Formula	Space group	Functional	Remark	Result
Sb₃SeS	Cmcm	rev-vdW-DF2	-	E_f 0.04 eV atom⁻¹
Pb₄SnS₅	R3̄m	r²SCAN	-	volume 26.2 Å3/atom
BiAs₂ScSe₂Te₄	Pm	r2SCAN+rVV10	-	me* 0.30 m0
MnRu2Zn	Fm-3m	r²SCAN	not the ground state; doubtful	elastic constant C12 169.2 GPa; elastic constant C44 141.5 GPa; maximum site-projected spin moment 3.329 μB; ν (Hill average) 0.311; vL (polycrystal) 5.521 km/s; isotropic aggregate VS 2.890 km/s